According to PBEsol, Cd3Cu [Pmm2] has a density of states within about 0.2 eV of the Fermi energy of 0.238 states/eV per atom, an average band velocity magnitude at E_F of 12.93 10⁵ m/s, a VRH shear modulus G of 31.14 GPa, a Young's modulus (Voigt–Reuss–Hill average) of 82.95 GPa, a Drude plasma energy ħω_p averaged over directions of 8.298 eV and a direction-averaged ρλ of 10.07 10⁻¹⁶ Ω m².